First-principles data

Q: What does DFT-PBEsol give for ScHgGaO4 (R3m) (remark: doubtful)?
A: The mean electronic relative permittivity is 5.844 and the long-wavelength refractive index (mean over directions) is 2.417.